Compound	Space group	Case	Functional	Remark	Result
O interstitial in amorphous In-Zn-O (In:Zn = 2:1)	-	at a site where it rests at charge 0 as a peroxide ion, with O bonded to In at 2.18 Å, In at 2.28 Å, In at 2.38 Å, In at 2.59 Å, and O bonded to In at 2.23 Å, In at 2.33 Å, In at 2.49 Å	HSE06	a learned potential made the glass; not checked against measurements, and a related check on crystals missed; one site in one model	trap level Et − Ev (0/-2) 1.23 eV
gas-phase dissociation AlBr3(OMe2)⁻ (in loosely held pieces) → AlBr3⁻ + Me2O	-	-	ωB97M-V//ωB97X-D3(BJ)	not checked against measurements	E_diss at 0 K 0.20 eV
the gas-phase reaction MoF → Mo + F	-	-	ωB97M-V//PBE0-D3(BJ)	-	bond dissociation energy at 298 K (as an enthalpy) 472.6 kJ mol⁻¹; ΔGr at 298 K and 1 bar 445 kJ mol⁻¹; ΔGr at 500 K and 1 bar 425 kJ mol⁻¹; ΔGr at 700 K and 1 bar 406 kJ mol⁻¹
α-aluminium oxide	R-3c, no. 167	Ir interstitial, total magnetization (μB): 0 for q = +3, 1 for q = +2, metastable minimum for q = +2	r2SCAN	the same atoms are lower as another defect; the carrier changes its orbital on the way; from an extrapolated curve; such barriers missed their lab check, and real ones can be far lower	electron capture barrier Eb (classical, CCD, initial charge state q = +3) 0.38 eV
gaseous Pd(acac)	-	name: (acetylacetonato)palladium	ωB97M-V without VV10//ωB97X-D3(BJ)	-	permanent electric dipole moment 0.04 D
a 2-atom Pt cluster on bare WC(0001), ending in W	-	lowest form found, unreacted with the surface	PBEsol	the same calculation in r2SCAN+rVV10 missed its lab check	−E_form per atom of the adsorbed cluster, relative to isolated adatoms (positive = stable) 0.03 eV; detachment energy of one atom to an isolated adatom 0.06 eV; E_f/atom, referenced to the bulk metal -0.58 eV
trigonal silicon(IV) oxide	P3121, no. 152	α-quartz type, relaxed shear deformation along [-12-1-3] on (01-11)	r2SCAN	the indices depend on the axes' setting, which may be turned 180° about c from the usual one	length of the most stretched Si–O bond at 17.5% shear strain 1.619 Å; length of the most stretched Si–O bond at 21% shear strain 1.623 Å; length of the most stretched Si–O bond at 24.5% shear strain 1.627 Å; length of the most stretched Si–O bond at 28% shear strain 1.632 Å; length of the most stretched Si–O bond at 31.5% shear strain 1.638 Å; length of the most stretched Si–O bond at 35% shear strain 1.644 Å
β-Si3N4(0001) with 6.0 OH/nm² and 6.0 NH/nm²	-	band of the antisymmetric Si-N stretch of NH bonded to two Si (one mode per cell), 1.5 nm² supercell	r2SCAN+rVV10	less sure, as it couples to atoms that were held	share of the assigned vibration in the band 55 %
cubic calcium difluoride	-	complex of an O atom occupying a F lattice site and a Ca vacancy, charge-state-specific ground-state geometry	DD-r2SCAN	not checked against measurements	ΔV_rel (q = -2, EF = EV) 19.5 Å3; charge-state -2 relaxation volume, Fermi level pinned to the conduction band edge -3.2 Å3
amorphous In-Ga-Zn oxide (In:Ga:Zn = 4:1:1)	-	O atom (neighbours In at 2.10 Å (which has 5 O), In at 2.15 Å (5 O), In at 2.18 Å (4 O); 2.34 Å from the defect) at an O vacancy holding one H (charge -1; as H on metal; the missing O was bonded to 2 In, 1 Ga and 1 Zn; nearest metals Zn at 1.8 Å, In at 1.8 Å, Zn at 2.5 Å, In at 2.7 Å and In at 3.5 Å)	r2SCAN	such values missed their lab check; a learned potential made the glass; it may ionize in a larger cell; metals trap two of the electrons, and in HSE06 such forms are almost never as stable as charge +1	oxygen-17 quadrupolar coupling C_Q 5.78 MHz; EFG tensor asymmetry 0.18
bond cleavage in adsorbed SiClF3 yielding SiF3* + Cl* on the Mo/Si termination of tetragonal MoSi2(110)	-	-	RPBE//rev-vdW-DF2	-	ETS relative to the gas-phase reactant 0.72 eV
tetragonal LaRu2Al2B	P4/mmm, no. 123	structure optimized with r2SCAN	HSE06 + Boltzmann transport with a constant mean free path	not checked against measurements	orbital MR (B ⊥ I, Bλ = 100 T nm, three-axis average) 1.4 %; orbital MR (B ⊥ I, Bλ = 1000 T nm, three-axis average) 51 %; orbital contribution to the longitudinal magnetoresistance at Bλ = 100 T nm, averaged over x, y and z 0.44 %; orbital contribution to the longitudinal magnetoresistance at Bλ = 1000 T nm, averaged over x, y and z 12 %
non-crystalline InGaZnO4	-	Zn atom (bonded to 4 O; 3.58 Å from the defect) at an O vacancy (charge +2; the missing O was bonded to 1 In, 1 Ga and 2 Zn; nearest metals Ga at 2.0 Å, Zn at 2.1 Å, Zn at 2.2 Å, In at 2.4 Å and Ga at 3.5 Å)	r2SCAN	such values missed their lab check; a learned potential made the glass	⁶⁷Zn quadrupole coupling constant (C_Q) 33.5 MHz; EFG tensor asymmetry 0.50
the gas-phase dissociative ionization e⁻ + SnCl3(NSi2H6) → SnCl3 + NSi2H6⁺ (rearranged) + 2 e⁻	-	-	PBE0-D3(BJ)//ωB97X-D3(BJ)	not checked against measurements	thermochemical onset at 0 K 9.02 eV
overlayer of F atoms on the mixed Ni/Si termination of NiSi(010) (axes chosen so that b < a < c)	-	1.16 nm² surface supercell	harmonic free energies on rev-vdW-DF2	not checked against measurements; rough, and ignores reactions; a lower bound, as no denser layer was counted	equilibrium coverage at 200 °C and 10 Pa F2 14.7 per nm²; equilibrium coverage at 300 °C and 10 Pa F2 14.7 per nm²; equilibrium coverage at 400 °C and 10 Pa F2 14.7 per nm²
diamond cubic Si	Fd-3m	interstitial W, in its lowest form at each charge	HSE06	-	diagonal component of the isotropic elastic dipole tensor, P11 = P22 = P33 (charge state 0, positive for lattice expansion) 1.5 eV